At the ωB97M-V//ωB97X-D3(BJ) level, gaseous V(NMe2)4⁻ (anion of: tetrakis(dimethylamido)vanadium) shows a spin degeneracy of the electronic ground state of 3.

At the ωB97M-V/SMD//B3LYP-D4 level, the fourth intermediate in the aqueous cleavage of the Ti-O bond of Ti(OH)3-OTi(OH)3 (a cluster model of TiO2) by H2PO4⁻ (3 further explicit waters, etchant at 1 mol/L, a path on which the metal first binds the new group; at this point: with the bond whole and a new group other than water on the metal) shows a Wiberg bond index of the Ti–O bond to the leaving group of 0.21, an IAO charge on the central Ti atom of 1.50 e and an IAO partial charge of the leaving oxygen atom of -0.79 e.

At the r2SCAN+rVV10 level, a free-standing α-Al2O3(11-20) slab (corundum, R-3c) with 6 cation layers (2 adsorbed HF per face per 36 Å² surface unit cell, indices based on a 4.8 × 4.8 × 13.0 Å unit cell) (remark: not checked against measurements) shows an average bond length in cation layer 1 from the surface (averaged over both surfaces) of 1.861 Å, an average bond length in cation layer 2 from the surface (averaged over both surfaces) of 1.897 Å and an average bond length in cation layer 3 from the surface (averaged over both surfaces) of 1.899 Å.

According to HSE06, B incorporated on the As sublattice in monoclinic arsenic(III) selenide (site 4e (3 × Se, mean bond length 2.42 Å)) has a nearest-neighbor B-Se distance (charge state 0) of 1.94 Å, a displacement of B from the lattice site in charge state 0 of 0.96 Å, a nearest-neighbor B-Se distance (charge state -2) of 2.00 Å and a displacement of B from the lattice site in charge state -2 of 0.79 Å.

According to ωB97M-V/SMD//B3LYP-D4, the cleavage of the Si–Ge bond by aqueous F⁻ in the Si(OH)3-GeH3 cluster model of SiGe (extra explicit waters: 3, etchant: 1 M, mechanism: associative) (remark: this method missed its lab check) has a ΔG of the product complex vs. separated reactants (25 °C) of -68.0 kJ mol⁻¹.

According to rev-vdW-DF2, CH3C(CH2)NC(CH3)N* dissociation into CH3C(CH2)N* and CH3CN* on Cu(111) (remark: not checked against measurements) has a reaction energy E_rxn, non-interacting separate adsorbates of 0.71 eV.

At the r2SCAN+rVV10 level, the etch step (*Ge)2(*GeF)SiF + HF(g) → (*Ge)(*GeF)SiF2 + *GeH (HF breaking the Si-Ge back bond; Ge in place of three of the site's Si neighbours) on Si(100)-(2×1), with one F on each dimer atom (1.18 nm² cell) shows a Si-F distance at the transition state (a bond that the reaction forms) of 1.87 Å, a Ge-H distance at the transition state (a bond that the reaction forms) of 1.98 Å, a fluorine–hydrogen separation in the transition state for the bond that breaks of 1.05 Å, a silicon–germanium separation in the transition state for the bond that breaks of 2.82 Å and a lower-bound value of the transition structure's imaginary frequency of 392 1/cm.

At the transition-state theory with Eckart tunneling on ωB97M-V//ωB97X-D3(BJ) level, the gas-phase protolysis Ir(MeCp)(chd) + HCOOH → Ir(HCOO)(chd) + MeCpH (MeCpH: 1-methylcyclopentadiene, chd: 1,3-cyclohexadiene) (remark: this method missed its lab check on rates) shows a log₁₀ of the second-order rate constant (cm³ molecule⁻¹ s⁻¹) in the infinite-pressure limit at 100 °C of -34.6, a log₁₀ of the second-order rate constant (cm³ molecule⁻¹ s⁻¹) in the infinite-pressure limit at 200 °C of -30.6, a log₁₀ of the second-order rate constant (cm³ molecule⁻¹ s⁻¹) in the infinite-pressure limit at 300 °C of -27.9 and a log₁₀ of the second-order rate constant (cm³ molecule⁻¹ s⁻¹) in the infinite-pressure limit at 400 °C of -26.0.

At the PBEsol level, Ca-doped SrTiO3 perovskite (2 Ca replacing Sr per 8 f.u.) (stress-free Pmm2 phase, one quasi-random configuration, a ≤ b ≤ c in the pseudocubic frame) (remark: not checked against measurements; the perovskite cell's tilts and polarity may come from its cation order; the cell is polar, so this may be a frozen ferroelectric's response; omits the quantum motion that keeps real SrTiO3 non-polar; includes local shifts around the defects) shows an ionic dipole moment per unit volume from formal charges of 18.5 μC/cm2.

At the r²SCAN level, Ag incorporated on the Si sublattice in 4H-carborundum (hexagonal Si site, spin moment 3 μB in charge state 0 and 2 μB in charge state -1) (remark: the spin is unsure; such values missed their lab check) shows a Franck–Condon shift dFC in charge state 0, from the geometry of charge state -1 of 0.24 eV, a dimensionless Huang–Rhys coupling constant S for the defect relaxing in charge state 0 from its charge -1 geometry of 3.7, a 1D effective phonon energy ħΩ, charge 0, 0/-1 CCD of 51 meV, a Franck–Condon shift dFC in charge state -1, from the geometry of charge state 0 of 0.25 eV, a dimensionless Huang–Rhys coupling constant S for the defect relaxing in charge state -1 from its charge 0 geometry of 3.7 and a 1D effective phonon energy ħΩ, charge -1, 0/-1 CCD of 53 meV.

At the r²SCAN level, a Si vacancy near the interface of pseudomorphic Si0.75Ge0.25 on Si(001) (3.4 Å into the Si0.75Ge0.25 from interface 1, at a site bonded to 4 Si, Fermi level at the VBM of Si0.75Ge0.25, against Si) (remark: one site in one model; a nearby site is lower; a lower state of another sort isn't counted; not checked against measurements) shows a ΔHf (q = 0) of 3.71 eV and a ΔHf (q = -1) of 4.12 eV.

At the r²SCAN level, tetragonal (P42/nmc) Hf0.5Zr0.5O2 with Sr on 3.12% of the cation sites and compensating vacancies on 1.56% of the O sites (clamped to the polar phase's (111) plane at -1% biaxial strain, in its own lowest orientation, one quasi-random Zr16Hf15SrO63 cell) (remark: the same calculation in r2SCAN+rVV10 missed its lab check; the tetragonal cell is distorted, and is tetragonal only on average) shows a mean static dielectric constant at fixed strain of 36.6, an out-of-plane static permittivity at fixed strain, fourfold axis about 55° from the film normal of 32.1, a minimum principal static dielectric constant (clamped, constant strain) of 24.9, an intermediate principal static dielectric constant at constant strain of 34.9 and a greatest principal value of the static relative permittivity tensor at zero strain change of 49.9.

At the harmonic transition-state theory on r2SCAN+rVV10//rev-vdW-DF2 level, the reaction of adsorbed cyclo[C(CHCH)CHCHCHCHCH] with adsorbed O to adsorbed cyclo[C(CHC)CHCHCHCHCH] and OH on Mo(111) (remark: the same calculation in rev-vdW-DF2 missed its lab check on barriers) shows a common logarithm of the rate constant of the forward reaction in s⁻¹ per site, at 200 °C and unit coverages of 7.1, a common logarithm of the rate constant of the forward reaction in s⁻¹ per site, at 300 °C and unit coverages of 8.2, a common logarithm of the rate constant of the forward reaction in s⁻¹ per site, at 400 °C and unit coverages of 9.0 and a log10 of the site-normalized backward rate constant in s⁻¹ at unit coverages, 300 °C of 9.3.

According to r2SCAN on r2SCAN+rVV10 geometries, a Ti atom (bonded to 4 N, and to O of the surface) of intact adsorbed Ti(NMe2)4 on bare MgO(100) (coverage 0.71 per nm²) has a net Bader charge of the titanium atom in the ground state of 2.08 e, a Bader charge on core-ionised Ti, counting the hole's positive charge of 1.78 e and a core-hole-induced increase in the adsorbate's Bader electron count (overestimates CT) of 0.24.

At the LC-ωPBE-D3(BJ)/SMD//B3LYP-D4 level, the aqueous cleavage of the Si-C bond of SiF3-CH3 (a cluster model of a low-k organosilicate) by OH⁻ (2 further explicit waters, etchant at 1 mol/L, associative path) (remark: this method missed its lab check) shows a ΔGRC relative to isolated reactants (T = 25 °C) of 35.2 kJ mol⁻¹, a free energy of TS1 (Si–O formation with H transfer) relative to the isolated reactants at 25 °C of 38.7 kJ mol⁻¹, a Gibbs energy of the addition intermediate at 25 °C measured from the isolated reactants of -54.4 kJ mol⁻¹, a Gibbs energy of the second transition state relative to the separated reactants (Si-O forms, Si-C breaks and H transfer, 25 °C) of 85.7 kJ/mol and a ΔG of the product complex vs. separated reactants (25 °C) of -153.5 kJ mol⁻¹.

According to rev-vdW-DF2, Ir(cod) adsorbed on Ir(211) (cod: 1,5-cyclooctadiene) (remark: this method missed its lab check) has a formation energy, ΔE_form, using solid Ir, CH4 gas and H2 gas as references of 5.30 eV.